First-principles data

RPBE run on Th4Fe4AlSi3 (P4mm), (001) surface (remark: on the first side of (001), next to Al, Fe, Si and Th) finished: dissociative chemisorption energy of N2 with fragments on neighbouring sites at the RPBE level = -1.73 eV